Calculated properties

With golden-rule ionisation rates on PBE orbitals with energies matched to HSE06, we obtain for In4AsP3 with a thickness of 1.7 µm and a doping concentration of 1 × 10¹⁵ cm⁻³ an electrons' ionisation threshold of 3.53 eV.
With golden-rule ionisation rates on PBE orbitals with energies matched to HSE06, we obtain for 1 µm of In2AsP, doped to 2e15 cm⁻³ an electrons' ionisation threshold of 3.47 eV.
Calculations on AlIn3As4 with a thickness of 0.5 µm and a doping concentration of 1 × 10¹⁵ cm⁻³ with golden-rule ionisation rates on PBE orbitals with energies matched to HSE06 yield an electrons' ionisation threshold of 3.28 eV.
With golden-rule ionisation rates on PBE orbitals with energies matched to HSE06, we obtain for AlInP2 with a thickness of 0.68 µm and a doping concentration of 1 × 10¹⁵ cm⁻³ an electrons' ionisation threshold of 3.73 eV.
Calculations on GaP with a thickness of 1.7 µm and a doping concentration of 1 × 10¹⁵ cm⁻³ with golden-rule ionisation rates on PBE orbitals with energies matched to HSE06 yield an electrons' ionisation threshold of 3.66 eV.
With golden-rule ionisation rates on PBE orbitals with energies matched to HSE06, we obtain for AlGaAs2 with a thickness of 1.6 µm and a doping concentration of 1 × 10¹⁵ cm⁻³ an electrons' ionisation threshold of 3.28 eV.